When the (110) surface of YB12 (Fm-3m) (ending in half a plane of YB2 over 5 B) is calculated with r²SCAN, the out-of-plane displacement of outer yttrium atoms (positive away from the slab centre) is -0.09 angstrom and the out-of-plane displacement of outer boron atoms (positive away from the slab centre) is -0.06 angstrom.